## orthorhombic IrCuGe<sub>2</sub>(010) slab (Pnnm), 6.6 Å slab
PET-MAD-S 1.6 (machine-learned potential) results
surface energy: 1.25 J/m²

## NiAl2 (P-3m1), (11-20) surface, 5.6 Å film
PET-OMat-S (machine-learned potential) results
surface energy: 1.37 J/m²

## rhombohedral CSi<sub>3</sub>(11-20) slab (R3m), 6.7 Å slab
DFT (PBEsol) results
surface energy: 1.13 J/m²

## wurtzite ZnO(11-20) slab, 9.9 Å slab
DFT (PBE) results
surface energy: 0.89 J/m²

## B2 CoFe (Pm-3m), (110) surface, 11.9 Å film
r2SCAN meta-GGA results
remark: doubtful: it includes the strain energy of another functional's geometry
surface energy: 2.63 J/m²

## hexagonal AlCu(11-20) slab (P-6m2), 6.9 Å slab
PET-MAD-S 1.6 (machine-learned potential) results
surface energy: 1.35 J/m²

## In2TeS (Pmn21), (100) surface, 6.3 Å film
PET-MAD-S 1.6+D3(BJ) (machine-learned potential) results
surface energy: 0.67 J/m²

## tetragonal In<sub>2</sub>AlSb<sub>3</sub>(100) slab (I-4m2), 6.8 Å slab
MACE-MPA-0 (machine-learned potential) results
surface energy: 0.43 J/m²

## gamma-TiAl(110) slab (P4/mmm), 8.0 Å slab
DFT (PBEsol) results
surface energy: 1.84 J/m²

## hexagonal Rb<sub>3</sub>Bi(0001) slab (P6<sub>3</sub>/mmc), 11.6 Å slab
DFT (PBE) results
surface energy: 0.15 J/m²

## trigonal Cd<sub>2</sub>ZnSTe<sub>2</sub>(11-20) slab (P3m1), 4.3 Å slab
DFT (PBE) results
remark: doubtful: it includes the strain energy of another functional's geometry
surface energy: 0.16 J/m²

## Al2PAs (R3m), (11-20) surface, 9.9 Å film
DFT (PBE) results
surface energy: 0.79 J/m²

## tetragonal LaNi<sub>2</sub>Ge<sub>2</sub>(100) slab (I4/mmm), 4.2 Å slab
DFT-LDA results
remark: doubtful: it includes the strain energy of another functional's geometry
surface energy: 1.46 J/m²

## orthorhombic PtAgCu<sub>2</sub>(110) slab (Pmm2), 4.4 Å slab
DFT (PBEsol) results
surface energy: 1.47 J/m²

## CaF2-type NiSi<sub>2</sub>(111) slab, 15.6 Å slab
DFT (PBE) results
remark: doubtful: it includes the strain energy of another functional's geometry
surface energy: 0.99 J/m²

## rhombohedral BaAg<sub>2</sub>Ga(11-20) slab (R-3m), 9.1 Å slab
DFT (PBEsol) results
surface energy: 0.75 J/m²